First-principles data

F_O defect in a TiN(111)/orthorhombic Hf0.5Zr0.5O2/TiN(111) capacitor, interface #1, 1.1 Å from the electrode's outermost atomic layer, first shell of 3 Ti and 1 Zr, 6.3×10¹³/cm²; r²SCAN (remark: one site in one model; includes another atom's leaving its site); number of Bader electrons that the electrode gains from the defect: 1.18; length of the F atom's shortest bond, to Zr: 2.15 Å; Bader charge of the F atom: -0.84 e
RuAl(110)/TiN(111) CSL heterointerface (Ti-terminated TiN) with interstitial C, solute coverage 1 atom per 1.64 nm², 13:21 coincidence cell, 11.3° rotation, TiN strained 1.7% and -1.2%; r²SCAN (remark: this method missed its lab check; an idealized interface, with no sites tried inside the TiN; the conductor would break within itself first); Rice-Wang change in the work of separation per solute atom (negative if embrittling) (solute on the RuAl fracture surface): 0.68 eV; change in the work of separation per area (solute on the RuAl fracture surface): 0.07 J/m²
Ta(NtBu)(NEt2)3 adsorbed on bare Si(100), with buckled dimers (p(2×2)), coverage 0.42 per nm², reacted: split into TaC12H29N3 (on Si) and C4H10N (on Si), 1 Ta-N bond opened; HSE06-D3//r2SCAN+rVV10 (remark: the same calculation in r2SCAN+rVV10 missed its lab check; other products may be lower); reactive adsorption energy from the gas (negative if exothermic): -4.14 eV
ZrO2, polar orthorhombic phase (Pca21), (001)-oriented film under -2% epitaxial (biaxial) strain, coherent switching by the shift-across (SA) path through Pbcm; r²SCAN (remark: not checked against measurements); switching barrier: 132.4 meV per formula unit; spontaneous polarization (half the charge switched along c): 65.3 μC/cm²